Simulation summary

arsenic pentasulfide (As2S5) in #43 | HSE | lattice parameter along the a axis 11.48 angstrom | b 23.00 angstrom
zircon-type ZrSiO4, Pd_Si, 1 of 6 replaced | r²SCAN | lattice parameter along the a axis 6.636 angstrom | unit cell dimension c 6.142 angstrom | avg. dopant–NN distance (4 neighbors) 1.868 angstrom | ΔV_atom/V_atom 2.811 %
lutetium phosphate (LuPO4) in #88 | HSE | lattice parameter along the a axis 4.768 angstrom | unit cell dimension c 11.05 angstrom | calculated density 7.137 g/cm^3 | mean nearest-neighbor separation 1.671 angstrom | minimum atomic pair distance r_min 1.545 angstrom [observed: LuPO4 (I41/amd): density = 6.5 g/cm³ (single crystal, Ce-activated)]
MgVI4 in #166, Ba_Mg, 1 of 4 replaced | r2SCAN+D3(BJ) | lattice parameter along the a axis 4.228 angstrom | unit cell dimension c 41.20 angstrom | avg. dopant–NN distance (6 neighbors) 3.246 angstrom | ΔV_atom/V_atom 6.191 %
Cs2CdSnCl6 in #225 | r²SCAN | lattice parameter along the a axis 10.83 angstrom
stannite-type silver zinc tin sulfide, Nb_Ag, 1 of 10 replaced | r²SCAN | lattice parameter along the a axis 5.558 angstrom | unit cell dimension c 12.04 angstrom | avg. dopant–NN distance (4 neighbors) 2.335 angstrom | ΔV_atom/V_atom 1.491 %
MgO in Fm-3m, Ga substituting for Mg, 1 in 16 | r²SCAN | lattice parameter along the a axis 4.225 angstrom | avg. dopant–NN distance (6 neighbors) 2.185 angstrom | ΔV_atom/V_atom 2.163 %
Mo3RuN4 in #187 | GGA-PBEsol | lattice parameter along the a axis 2.837 angstrom | unit cell dimension c 22.43 angstrom
Sc3In3Ga2N8 in Cm | r²SCAN | lattice parameter along the a axis 9.962 angstrom | b 4.541 angstrom | unit cell dimension c 9.145 angstrom
Na2CoSnO4 in #10, N_O (3-fold site), 1 of 16 replaced | r²SCAN | lattice parameter along the a axis 5.451 angstrom | b 3.112 angstrom | unit cell dimension c 5.687 angstrom | avg. dopant–NN distance (3 neighbors) 1.993 angstrom | ΔV_atom/V_atom 0.160 %
PbCO2Cl in #12, P_C, 1 of 8 replaced | HSE | lattice parameter along the a axis 6.017 angstrom | b 6.024 angstrom | unit cell dimension c 9.597 angstrom | ΔV_atom/V_atom -0.087 %
AuInSb in F-43m, Si substituting for Sb, 1 in 8 | r²SCAN | lattice parameter along the a axis 6.682 angstrom | avg. dopant–NN distance (4 neighbors) 2.509 angstrom | ΔV_atom/V_atom -1.642 %